We ran LC-ωPBE-D3(BJ)/SMD//B3LYP-D4 with no outer waters on the reaction [Cu(H₂O)₆]²⁺ + C₇H₅N₂⁻ ⇌ [Cu(C₇H₆N₂)(OH)(H₂O)₄]⁺ + H₂O in aqueous solution (ligand, in any protonation state: benzimidazole) (remark: the same calculation in ωB97M-V/SMD missed its lab check; the method's mean absolute error on like measurements is 8.8 log units) and found that its log10 of the binding constant at 25 °C is 17.9.

When a Si dangling bond (backed by two N and one O) with B in place of the Si near the interface of Si4O5N2 on Si(001) (d_int = 4.1 Å (in a-Si₄O₅N₂, from interface #1)) is calculated with HSE06 (remark: one site in one model), the net spin moment (charge state 0) is 0.00 μB, the length of the B atom's shortest bond, to O (charge state 0) is 1.369 Å and the intrinsic atomic orbital (IAO) charge of the B atom (charge state 0) is 0.56 e.

We ran HSE06 on an interstitial N2 molecule in amorphous In2O3 (at a site beside a void where it rests at charge 0 as an N2 molecule, with N bonded to no metal, and N bonded to no metal, Fermi level at the conduction band minimum, against N2 gas) (remark: a learned potential made the glass; not checked against measurements; without dispersion; one site in one model) and found that its formation energy (charge 0) is 1.15 eV.

We ran r2SCAN-D4/SMD//B3LYP-D4 on the Si–O bond-breaking step in the wet etching of SiO₂ (modeled by the Si(OSiH₃)₃-OH cluster) by aqueous HF with H₃PO₄ (associative reaction path, 1 M etchant as a preformed complex, 3 added explicit waters) (remark: this method missed its lab check) and found that its Gibbs energy of the reactant complex relative to the separated reactants (25 °C) is 12.4 kJ/mol, its Gibbs energy of the first transition state relative to the separated reactants (Si-F forms and H transfer, 25 °C) is 47.3 kJ/mol, its Gibbs energy of the first intermediate relative to the separated reactants (adduct, 25 °C) is 38.6 kJ/mol, its Gibbs energy of the second intermediate relative to the separated reactants (adduct, 25 °C) is 39.2 kJ/mol, its Gibbs energy of the third intermediate relative to the separated reactants (adduct, 25 °C) is 33.0 kJ/mol and its Gibbs energy of the fourth transition state relative to the separated reactants (Si-O breaks, 25 °C) is 37.8 kJ/mol.

We ran r2SCAN on an oxygen–zirconium divacancy (V_O–V_Zr) in ordered Hf₀.₅Zr₀.₅O₂ (Pc, #7) (ordered phase of the alloy, minimum-energy defect configuration at each q) (remark: not checked against measurements) and found that its transition level above valence band (-2/-3) is 4.17 eV, its pressure coefficient of the transition level's height above the valence band (-2/-3) is 6 meV/GPa and its pressure coefficient of the transition level's depth below the conduction band (-2/-3) is 7 meV/GPa.

We ran rev-vdW-DF2 on an ordered monolayer of the thiol C11H24OS (R-SH → RS* + ½ H2, R = 11-hydroxyundecyl) on bare Cu(111) (5.21 molecules per nm², 2 per cell) (remark: without the metal adatoms that real thiolates bind) and found that its number of gauche bonds in the tails is 0 per cell, its mean number of bonds to the surface is 3 per molecule and its mean bond length from the molecule's S to the surface's Cu is 2.40 Å.

We ran LAK on r2SCAN geometries on a Zn atom (with a share of the trapped electrons; neighbours O at 1.91, 2.04 and 2.12 Å; nearest metal In at 2.48 Å; 2.24 Å from the defect) at interstitial H (charge -1; as a hydroxyl; nearest metals Zn at 2.2 Å, Zn at 2.4 Å, In at 2.8 Å, Ga at 2.9 Å and Zn at 3.1 Å) in amorphous InGaZnO₄ (a-InGaZnO₄) (remark: such values missed their lab check; a learned potential made the glass; metals trap two of the electrons, and in HSE06 such forms are almost never as stable as charge +1; includes a lasting rearrangement of the glass; the sign means little, as η is near 1) and found that its quadrupole coupling C_Q of ⁶⁷Zn is -23.6 MHz and its field-gradient asymmetry η is 1.

We ran HSE06-D3//r2SCAN+rVV10 on ethanethiol adsorbed on clean InP(110) (0.68 intact molecules per nm²) (remark: the same calculation in r2SCAN+rVV10 missed its lab check) and found that its adsorption energy (negative if bound) is -1.15 eV.

When Cl substituting for Si at the coincidence interface of tetragonal WSi2(110) with Si-terminated 3C-SiC(111) (one solute atom per 0.71 nm², matched at 4:9 surface cells, rotated by 0.2°, SiC strained by -1.7% and -2.5%) is calculated with PBEsol (remark: the same calculation in r2SCAN missed its lab check; an idealized interface, with no sites tried inside the SiC; includes a transfer of charge that parted faces wouldn't have), the Rice-Wang change in the work of separation per solute atom (negative if embrittling) (solute on the SiC fracture surface) is -2.24 eV.

When a surface Si atom (bonded to 3 Si, and to Ti of the adsorbate; 0.1 Å below the adsorbate-free surface's top heavy atom; one of 2 alike) beside intact adsorbed Ti(OMe)4 on bare Si(100) p(2×2) surface with tilted dimers (θ = 0.85 nm⁻²) is calculated with PBEsol ΔSCF on r2SCAN+rVV10 geometries (remark: its lab check passed, but had no case like this), the core-level Si 2p3/2 binding energy (from the vacuum level of the adsorbate-free surface, calibrated to one measured line) is 103.82 eV and the core-level Si 2p3/2 binding-energy shift (relative to the substrate's own line) is -0.52 eV.

When a surface Hf atom (bonded to 7 O; 1.9 Å below the adsorbate-free surface's top heavy atom) beside reacted ClF3 (split into ClF2 (on Hf) and F (on Hf)) on hydroxylated m-HfO₂(1̄11) slab with 2.3 singly coordinated and 2.3 bridge-bonded OH groups per nm² of surface (θ = 0.76 nm⁻²) is calculated with r2SCAN+rVV10 (remark: other products may be lower), the shortest bond length Hf-O is 2.01 Å and the longest bond length Hf-O is 2.30 Å.

We ran transition-state theory on optB88-vdW//r2SCAN+rVV10 (no better than guessing on published processes) on the initial uptake of tricarbonyl(trimethylenemethane)ruthenium after the inhibitor aniline (100 Pa; a full layer wherever it stays) on bare Ru(0001) versus amorphous Si3N4 with 4.3 F and 4.3 NH per nm² (10 Pa precursor partial pressure) (remark: r2SCAN+rVV10 missed its lab check on sticking probabilities; first steps on ideal surfaces, not a film's selectivity; one patch of a glass that a learned potential made; the limits are for a further step that takes 1 s or no time; the slab has a lower form; this approach missed its lab check on selectivity; uptake on Ru(0001) may be too high; uptake on fluorinated Si3N4 may be too low) and found that its lower limit of log10 of the uptake rate on Ru(0001) over that on fluorinated Si3N4 (250 °C) is 10.9, its lower limit of log10 of the uptake rate on Ru(0001) over that on fluorinated Si3N4 (350 °C) is 9.9, its upper limit of log10 of the uptake rate on Ru(0001) over that on fluorinated Si3N4 (250 °C) is 13.4 and its upper limit of log10 of the uptake rate on Ru(0001) over that on fluorinated Si3N4 (350 °C) is 12.7.

We ran HSE06 on r2SCAN geometries on GaN (P63mc) with S on 2.78% of the N sites (1.2×10²¹ cm⁻³) (periodic array of neutral dopants, at the undoped r2SCAN lattice, no spin-orbit coupling) (remark: not checked against measurements) and found that its number of free electrons per dopant is 1 and its computed band gap of the undoped host is 3.199 eV.

When the gas-phase dissociation SiCl2(OH) → SiCl(OH) + Cl is calculated with B2GP-PLYP-D3(BJ)//ωB97X-D3(BJ) (remark: not checked against measurements), the bond dissociation energy at 0 K is 2.70 eV.

When the gas-phase reaction Fe(acac)3 + NH3 → Fe(NH2)(acac)2 + Hacac (acac: acetylacetonato) is calculated with PBE0-D3(BJ) (remark: not checked against measurements; the saddle lies below the separated products; a ground state's spin is unsure; a lower saddle may have been missed; the barrier from the reactants' complex may be much higher), the activation enthalpy at 298 K (one step, from separated reactants) is 64.3 kJ/mol and the activation entropy at 298 K and 1 bar (one step, from separated reactants) is -150 J/(mol K).

When w-ZnO:Mg with Mg at 50% of cation sites ((0001) film, -1% biaxial strain, one Zn₂₄Mg₂₄O₄₈ SQS) is calculated with PBEsol (remark: not checked against measurements), the lattice constant a is 3.222 Å and the lattice constant c is 5.211 Å.

When CH3F adsorbed on bare CoSi2(111), ending in a Si-Co-Si trilayer (coverage 0.91 per nm², intact) is calculated with vdW-DF2 (remark: not checked against measurements), the adsorption energy (negative if bound) is -0.19 eV.

When the splitting of a free GeCl₃Br molecule into neutral GeCl₃ and Br fragments is calculated with ωB97M-V//ωB97X-D3(BJ) (remark: not checked against measurements), the bond dissociation energy at 0 K is 3.09 eV.

When a suspended 0.48 nm diameter [110]-oriented nanowire of ruthenium monosilicide (Pm3̄m, #221) (6 atoms per unit cell, composition Ru₃Si₃, T = 300 K, transport along the wire axis) is calculated with PBEsol + non-self-consistent spin-orbit coupling on rescaled r2SCAN geometries (remark: not checked against measurements; gapped, so only thermal carriers conduct and the value is very unsure), the ballistic conductance is 0.440 G₀, the ballistic conductance per cross-sectional area is 0.190 ×10¹⁵ S/m², the ratio to the bulk's ballistic conductance per area is 0.441 and the ratio to the bulk's conductivity (at the same constant relaxation time) is 0.0913.

When the layered hexagonal polymorph of AlN (kept unbuckled) with scandium on 16.7% of all metal sites (those of one basal plane filled before the adjacent plane is started) (Al₄₀Sc₈N₄₈ supercell, cell shape and volume relaxed to zero stress) is calculated with r2SCAN+rVV10, the volume per cation site is 20.64 Å³ and the c/a ratio is 1.239.

When gaseous nPr (name: propyl radical) is calculated with binary-encounter-Bethe (BEB) theory on Hartree-Fock orbitals with an ωB97M-V threshold (remark: not checked against measurements), the total electron-impact ionization cross section at 70 eV is 8.27 Å², the total electron-impact ionization cross section at 100 eV is 8.04 Å², the total electron-impact ionization cross section at 200 eV is 6.34 Å², the total electron-impact ionization cross section at 500 eV is 3.69 Å² and the total electron-impact ionization cross section at 1000 eV is 2.23 Å².

We ran r2SCAN-D4//PBE0-D3(BJ) on the gas-phase reaction SiH(NMe2)3 → SiH2(NMe2)2 + MeN=CH2 (remark: not checked against measurements) and found that its reaction enthalpy at 298 K is 165.6 kJ/mol.

When a normal Si-Si linkage near the interface of Si-lattice-matched strained Si₀.₇₅Ge₀.₂₅(001) with SiO₂ (at a depth of 1.6 Å in the Si₀.₇₅Ge₀.₂₅ from interface 1, with 1 O + 3 Si as nearest neighbors) is calculated with HSE06 (remark: one site in one model), the net spin moment (charge state +2) is 0.00 μB and the shortest distance across the vacancy, Si-Si (charge state +2) is 3.20 Å.

We ran r2SCAN molecular dynamics on one impact of a neutral 6.8 eV Xe atom on clean Pt(111) (θi = 45° from the normal, impact parameters b1 = 1.37 Å and b2 = 0.74 Å (both top-layer Pt), Ts = 0 K, depth = 0 at the topmost host atom, negative above) (remark: one trajectory, not a mean) and found that its kinetic energy of the projectile (at 1.3 fs) is 6.86 eV, its kinetic energy of the projectile (at 24 fs) is 6.89 eV, its kinetic energy of the projectile (at 44.4 fs) is 6.90 eV, its kinetic energy of the projectile (at 64.9 fs) is 6.79 eV, its kinetic energy of the projectile (at 85.6 fs) is 6.41 eV and its kinetic energy of the projectile (at 107.9 fs) is 4.33 eV.

We ran DD-r2SCAN on a Hg substitutional on Zr (Hg_Zr) in monoclinic zirconium(IV) oxide (spin magnetic moments of 0 and 1 μB in charge states +2 and +1, respectively) and found that its mass-weighted displacement ΔQ between the charge states (+2/+1) is 2.95 amu^½ Å and its largest displacement of an atom between the charge states (+2/+1) is 0.17 Å.

We ran CCSD(T)//ωB97X-D3(BJ) on the gas-phase reaction NbBr₅ + HCl → NbBr₄Cl + HBr (remark: the same calculation in ωB97M-V missed its lab check on transition metals' reaction enthalpies) and found that its reaction enthalpy at 298 K is 2.6 kJ/mol.

When a regular Si-Si bond with added F near the interface of SiO2 on Si(001) (d_int = 0.2 Å (in a-SiO₂, from interface #2)) is calculated with HSE06 (remark: one site in one model; the passivant doesn't stay bonded at the defect), the net spin moment (charge state -1) is 0.00 μB, the length of the F atom's shortest bond, to Si (charge state -1) is 1.672 Å and the intrinsic atomic orbital (IAO) charge of the F atom (charge state -1) is -0.59 e.

When N adatom on Ru(0001) already carrying 3.9 CN species/nm² (periodic surface cell of 1.02 square nanometres) is calculated with rev-vdW-DF2, the shortest bond from adsorbate N to surface Ru is 1.88 Å.

We ran RPBE//rev-vdW-DF2 on the reaction 13/3 [Al(CH3)2Cl]2(g) + TiI4(g) → Al3Ti(s) + 13/3 Al(CH3)Cl2(g) + 4/3 AlI3(g) + 13 CH3(g) (remark: this method missed its lab check, putting depositions too far uphill) and found that its electronic reaction energy is 25.79 eV, its reaction free energy with each gas at 1 bar (200 °C) is 14.97 eV, its reaction free energy with each gas at 1 bar (300 °C) is 13.02 eV and its reaction free energy with each gas at 1 bar (400 °C) is 11.10 eV.

We ran HSE06 on r2SCAN+rVV10 geometries on monoclinic (P21/c) ZrO₂ with Nb on 3.12% of cation sites and N on 1.56% of anion sites (zero stress, one Zr₃₁NbO₆₃N special quasirandom structure (SQS)) (remark: not checked against measurements) and found that its computed band gap (counting any defect levels) is 4.58 eV.

We ran rev-vdW-DF2//r2SCAN+rVV10 on SiMeCl3 adsorbed on bare anatase TiO2(101) (0.86 intact molecules per nm²) (remark: not checked against measurements; at best metastable, as a reacted form is lower in r2SCAN+rVV10) and found that its adsorption energy (negative if bound) is -0.65 eV.

We ran HSE06 ΔSCF on r2SCAN geometries on the metal atom (of those within 4 Å) whose 1s level changes most at interstitial H (charge +1) in non-crystalline In–Ga–Zn oxide with [In]:[Ga]:[Zn] = 1:1:4 (remark: not checked against measurements; a learned potential made the glass; most sites include a lasting rearrangement of the glass) and found that its scatter (1σ) of the core-level In 3d binding-energy shift (over 4 sites where that is In) is 0.35 eV.